## Cu diffusion along the Σ5 (001) twist grain boundary in fcc Rh
PBEsol results
remark: the same calculation in r2SCAN missed its lab check
substitutional copper energy relative to the most stable copper state there: 0.00 eV
relative energy of the substitutional Cu–vacancy pair on Rh sites, referenced to the most stable Cu state there: 1.41 eV